## PbTeO3 [C2/c]
DFT-r2SCAN results
G: 16 GPa
elastic modulus: 39 GPa

## Ca2FeCr2TiO8 [Pmn21]
DFT-r2SCAN results
G: 104 GPa
elastic modulus: 263 GPa